According to r²SCAN+rVV10, Hf2Ni4ZnAl in P-3m1 has a mean density of states in a window of roughly ±0.2 eV centred on EF of 0.624 states/eV per atom. According to r²SCAN+SOC, ScHfIrPd in F-43m has a mean density of states in a window of roughly ±0.2 eV centred on EF of 0.564 states/eV per atom and a ⟨vF⟩ of 4.769 10⁵ m/s. At the HISS level, a (11-20)-oriented Ir2BiO6 surface in P-31m (7.9 Å thin film) (remark: not the ground state) shows a mean density of states in a window of roughly ±0.2 eV centred on EF of 0.151 states/eV per atom, an electron spin polarization in an energy window around EF of -100 % and a largest local magnetic moment (spin contribution) of 0.780 μB. According to HSE06, a neutral interstitial Cu atom (Cu_i) in MnAt2 in C2/m (36-atom simulation cell) has a calculated max. energy gap near EF of 1.961 eV, a M_tot per cell of 1 μB and a largest local magnetic moment (spin contribution) of 4.563 μB. At the DD-RSH-CAM level, La2Zr2O7 in Fd-3m shows a calculated max. energy gap near EF of 6.880 eV and a calculated HOMO-LUMO gap of 6.880 eV. According to HSE12s, a neutral Te monovacancy (V_Te) in a sheet of Mo2Se3Te (36-atom simulation cell) (remark: doubtful) has an ionization energy of 5.87 eV. According to rev-vdW-DF2, a (10-10)-cut slab of Y3Sb2Te (t_film ≈ 11 Å, surface ∥ parent {211}_cubic, outermost Y → Sc) has a mean density of states in a window of roughly ±0.2 eV centred on EF of 0.786 states/eV per atom. At the r2SCAN level, a sheet of ScInS3 shows an electron affinity χ of 4.50 eV. According to HSE06, Sb substituting for Se in K2PbSSe in P-1 (1 in 6) has a calculated max. energy gap near EF of 0.815 eV, a calculated HOMO-LUMO gap of 0.498 eV, a M_tot per cell of 1 μB and a largest local magnetic moment (spin contribution) of 0.389 μB. According to HSE06, Au4Zn3In in P4/mmm has a mean density of states in a window of roughly ±0.4 eV centred on EF of 0.201 states/eV per atom. At the PBEsol level, ZnGa2Se2S2 in P-42m shows a GH of 30.39 GPa, an E_VRH of 76.37 GPa, a second-order elastic constant C11 of 79.76 GPa, a second-order elastic constant C12 of 47.56 GPa, a second-order elastic constant C13 of 36.31 GPa and a second-order elastic constant C33 of 72.79 GPa. At the PET-MAD-S 1.6 (machine-learned potential) level, TiV3C2P2 in P3m1 shows a min. optical phonon freq. at Γ (imag. as negative) of 164.4 cm^-1. According to LDA, the (100) surface of ZrTi2In5 in I4/mmm (6.4 Å film) has a calculated electronic band gap of 0.00 eV. According to AM05, a (001)-oriented orthorhombic BaCu2Se2 surface (21.3 Å thin film) has an electron affinity χ of 1.63 eV. According to r2SCAN, Y5Pd4In in P4/mmm has a mean density of states in a window of roughly ±0.2 eV centred on EF of 0.547 states/eV per atom. According to PBEsol, Co2InAg3Cu4 in Amm2 has a cell volume per atom of 13.7 Å³ per atom. At the PBEsol level, P replacing Bi (P_Bi) in Hf6VBi2 in P31m (on 1 of 6 sublattice sites) shows a substitution energy of -1.74 eV. At the LDA level, a neutral Ge vacancy in A15 V3Ge in Pm-3n (32-atom cell) shows a mean density of states in a window of roughly ±0.4 eV centred on EF of 1.373 states/eV per atom. At the optPBE-vdW level, the (110) surface of HfZr3NbN5 in I4mm (4.5 Å film) shows a mean density of states in a window of roughly ±0.2 eV centred on EF of 0.506 states/eV per atom. According to r2SCAN, Ca2BiSbO6 in R-3 has a lattice constant a of 5.875 Å and a length of lattice vector c of 14.13 Å. According to HSE06, the (110) surface of Ti4Ru5Ge in P4/mmm (8.6 Å film) has a WF of 4.58 eV. According to r2SCAN, Ir2MgAl in P4/mmm has a calculated electronic band gap of 0.00 eV. According to HISS, a (10-10)-oriented Ru5Rh surface in R32 (4.0 Å thin film) has a WF of 4.06 eV. According to SCAN+rVV10, the (010) surface of In2GaP2Sb in Cm (8.4 Å film) (remark: doubtful: it includes the strain energy of another functional's geometry) has a surface formation energy of 0.65 J m-2. According to rVV10, ZrSn4S10 in C2/m has a B0 of 36 GPa. At the HSE06 level, K2N2F in C2/m shows a mean density of states in a window of roughly ±0.2 eV centred on EF of 0.386 states/eV per atom. According to HSE06, In3P2As in P63mc has a calculated electronic band gap of 1.08 eV. According to r²SCAN+rVV10, a (001)-oriented orthorhombic perovskite CaZrO3 surface (11.1 Å thin film) has an electron affinity χ of 1.76 eV. At the HSE06 level, a (110)-oriented In2PSb surface in I-42d (8.8 Å thin film) shows an ionization energy of 5.26 eV. According to HSE06, a (010)-oriented MgLu2TiO6 surface in P21/c (5.5 Å thin film) has an electron affinity χ of 2.08 eV. According to HISS, a (11-20)-oriented SrCaNiZn surface in R3m (8.3 Å thin film) has a calculated electronic band gap of 0.00 eV. According to r²SCAN+rVV10, Zn replacing In (Zn_In) in In2CuMnS4 in I-42m (on 1 of 8 sublattice sites) has a largest local magnetic moment (spin contribution) of 4.232 μB.